Computed values

We ran SOGGA on a neutral Zn interstitial in MgZn₃S₂Se₂ [P3m1] (64 atoms per supercell) and found that its calculated occupied-unoccupied gap is 0.000 eV. When a (101) slab of MnIr₂Al₃ [P4/mmm] (film thickness 11.2 Å) is calculated with PBEsol+DMFT, the maximum dynamically screened moment of a d shell in the paramagnetic state is 3.434 μB and the largest instantaneous d-electron local moment is 3.592 μB. When a (010)-oriented slab of PtNi₂ (~11 Å thick) is calculated with HSE06, the calculated E_gap is 0.00 eV. When a (111)-oriented slab of PdIn₂ (~7 Å thick, outermost In replaced by Al) is calculated with r2SCAN, the vacuum work function is 4.10 eV. We ran r2SCAN on La at the U position in UAu₂Al [Pnma] (site fraction 1/8) (remark: not the ground state) and found that its density of states N(E) averaged over approximately E_F ± 0.4 eV is 0.818 states/eV per atom, its degree of spin polarisation around E_F is 43.57 %, its net spin magnetic moment per cell is 18.79 μB and its largest atomic spin magnetic moment is 2.525 μB. When LaYAl₂ [P4/mmm] is calculated with r²SCAN+rVV10, the density of states N(E) averaged over approximately E_F ± 0.2 eV is 0.392 states/eV per atom and the average Fermi velocity is 5.047 10⁵ m/s. When TaNb₂Rh₃ [P4/mmm] is calculated with r2SCAN, the density of states N(E) averaged over approximately E_F ± 0.4 eV is 0.775 states/eV per atom. We ran HSE06 on Ge4Se5O3 [P1] and found that its theoretical density is 4.242 g cm⁻³, its average nearest-neighbour interatomic distance is 2.008 Å, its unit-cell parameter a is 5.960 Å, its cell parameter along the b axis is 6.119 Å, its lattice constant c is 7.914 Å and its mean O–neighbor distance (2 nearest neighbors) is 1.767 Å. When Cd at the Mg position in MgAuBiTe₃ [P2₁/m] (site fraction 1/4) is calculated with LDA, the density of states N(E) averaged over approximately E_F ± 0.4 eV is 0.236 states/eV per atom. We ran PBEsol+DMFT on Bi at the S position (next to 3 Cr and 1 Ni) in Cr₄NiGaS₈ [I4̄m2] (site fraction 1/16) and found that its maximum dynamically screened moment of a d shell in the paramagnetic state is 3.072 μB and its largest instantaneous d-electron local moment is 3.309 μB. We ran HSE06 on a (010) slab of In₃Ga₂AsSb₄ [Cm] (film thickness 6.7 Å) (remark: doubtful: it includes the strain energy of another functional's geometry) and found that its E_surf is 0.49 J/m^2. When Fe2Co3Ir7 [Cmmm] is calculated with optB88-vdW, the density of states N(E) averaged over approximately E_F ± 0.4 eV is 1.260 states/eV per atom, the degree of spin polarisation around E_F is -2.68 % and the largest atomic spin magnetic moment is 2.479 μB. When RbGeBr2I [P21/m] is calculated with HSE06, the calculated max. energy gap near E_F is 3.247 eV and the calculated occupied-unoccupied gap is 3.247 eV. We ran HSE06 on a (110) slab of ScIrCoSn [F4̄3m] (film thickness 6.7 Å) (remark: doubtful: it includes the strain energy of another functional's geometry) and found that its E_surf is 1.63 J/m^2. When Hg substituting for B (site 4 of 4) in B3Si [C2/m] (1 in 48) is calculated with r²SCAN+D4, the ΔE_sub is 6.22 eV. When a (001) slab of MoIr₂ [I4₁/amd] (film thickness 17.3 Å) is calculated with HSE06, the density of states N(E) averaged over approximately E_F ± 0.2 eV is 0.519 states/eV per atom. We ran r2SCAN on Co at the Ni position (site 2 of 3) in Ba₆Ni₅O₁₅ [R32] (site fraction 1/5) and found that its ΔE_sub is -0.45 eV. When Mn₄Fe₂PtNi₃ [P4mm] is calculated with WC, the calculated E_gap is 0.00 eV. When FeCoPt₂ [Pmmm] is calculated with EAM (force field), the softest optical mode frequency at q = 0 (negative if unstable) is 70.32 cm^-1. When a neutral Al-on-Co antisite in CoNi₂AgAl₄ [P4/mmm] (32 atoms per supercell) is calculated with r2SCAN, the density of states N(E) averaged over approximately E_F ± 0.4 eV is 0.313 states/eV per atom, the degree of spin polarisation around E_F is -18.54 %, the net spin magnetic moment per cell is 2.907 μB and the largest atomic spin magnetic moment is 0.962 μB. When LiAgMn₂TiSe₆ [P312] is calculated with MS1, the net spin moment is 0.73 μB per atom. We ran r²SCAN+rVV10 on Ti at the Sc position (site 2 of 3) in ordered Sc₀.₇₅In₀.₂₅N [Pmmn] (site fraction 1/12) and found that its ΔE_sub is 0.95 eV. We ran LDA on a neutral N interstitial in In₆NP₅ [Pmm2] (24-atom simulation cell, with respect to the elemental phases) (remark: doubtful: it includes the strain energy of another functional's geometry) and found that its energy of formation is 1.03 eV. When a neutral O interstitial in KLi₆IrO₆ [R3̄m] (28-atom simulation cell, with respect to the elemental phases) is calculated with MACE-MPA-0 (machine-learned potential), the energy of formation is 0.58 eV.